Calculated properties

At the GGA-PBEsol level, neutral V_Tl in Pr3Tl (No. 221) (32-atom supercell) (remark: doubtful) shows a net spin moment of the cell of 63.61 μB. At the r²SCAN level, Bi substituting for Pt in L12 PtNi3 (Pm-3m) (1 in 8) (remark: doubtful) shows a net spin moment of the cell of 21.05 μB. According to MS0, Hf_Ca in calcium tungstate (No. 88) (doped with 25% hafnium) (remark: doubtful: the moment doesn't fit the electron count, so bands are partly filled on this k-mesh) has a net spin moment of the cell of 1.112 μB and a largest spin moment on one atom of 0.743 μB. According to PBEsol+U, N substituting for O in Ba2TiSnO6 (Fm-3m) (1 in 24) has a net spin moment of the cell of 1 μB and a largest spin moment on one atom of 0.610 μB. At the r2SCAN+D3(BJ)-ATM level, neutral V_Ga (site 3 of 3) in Sc2In3Ga3N8 (No. 8) (32-atom supercell) (remark: doubtful: the cell, or its vacuum, may be too small for this result) shows a net spin moment of the cell of 1 μB and a largest spin moment on one atom of 0.569 μB. At the SOGGA11 level, neutral Cu_i in breathing pyrochlore CuGaCr4S8 (28-atom supercell) (remark: not the ground state) shows a net spin moment of the cell of 23.09 μB and a largest spin moment on one atom of 2.730 μB. At the DFT-LDA level, neutral Ga_P (next to 4 Ga) in InGa2P3 (No. 31) (24-atom supercell) (remark: doubtful: the moment doesn't fit the electron count, so bands are partly filled on this k-mesh) shows a net spin moment of the cell of 0.777 μB and a largest spin moment on one atom of 0.210 μB. At the TASK level, a neutral N interstitial in ScIn6GaN8 (Pm) (32-atom cell) shows a net spin moment of the cell of 1 μB and a largest spin moment on one atom of 0.396 μB. At the optB88-vdW level, neutral N_Zn (4-fold site) in Zn2GeSiN4 (No. 6) (32-atom supercell) shows a net spin moment of the cell of 1 μB and a largest spin moment on one atom of 0.410 μB. At the DFT-LDA level, neutral V_Ni (site 2 of 2) in Ni6CuGe (No. 187) (24-atom supercell) (remark: doubtful) shows a net spin moment of the cell of 3.583 μB. According to HISS, a vanadium dopant on an Al site in nickel aluminate (No. 141) (1 out of 8) has a net spin moment of the cell of 10 μB and a largest spin moment on one atom of 1.764 μB. According to GGA-PBEsol, neutral V_Cd (site 3 of 3) in cadmium selenide (No. 160) (24-atom supercell) (remark: doubtful: the moment doesn't fit the electron count, so bands are partly filled on this k-mesh) has a net spin moment of the cell of 0.641 μB and a largest spin moment on one atom of 0.084 μB.